{"formula": "Ru2SrBaO6", "sg": "P4/mmm", "xc": "SevenNet-l3i5 (machine-learned potential)", "remark": "without LO-TO splitting", "top optical phonon [cm⁻¹]": 532}
{"formula": "ZnCdF4", "case": "sheet, uniaxial strain of +2.4% parallel to the shortest primitive vector", "xc": "DFT-PBEsol", "lattice constant a [Å]": 3.368, "lattice constant b [Å]": 5.705, "mean distance to the nearest neighbour [Å]": 2.080, "height between the outermost atoms [Å]": 1.964, "shortest distance from Cd to its first shell of neighbours [Å]": 2.232, "longest distance from Cd to its first shell of neighbours [Å]": 2.240}
{"formula": "lanthanum diantimonide (LaSb2)", "sg": "Cmcm", "case": "-1% isotropic strain within the (001) plane", "xc": "DFT-PBEsol", "lattice constant a [Å]": 4.427, "lattice constant b [Å]": 17.04, "lattice constant c [Å]": 4.466, "density [g/cm³]": 7.540, "mean distance to the nearest neighbour [Å]": 3.158, "shortest distance from La to its first shell of neighbours [Å]": 3.218}
{"formula": "FeCoB2", "sg": "I-4m2", "xc": "DFT-PBEsol", "density of states within about 0.2 eV of the Fermi level [states/eV per atom]": 0.542, "spin polarisation near the Fermi level [%]": -47.17, "largest spin moment on one atom [μB]": 1.591}